## HfZr2S6 in P-3m1, (11-20) surface, 4.7 Å film
LDA results
calculated minimum direct band gap: 0.507 eV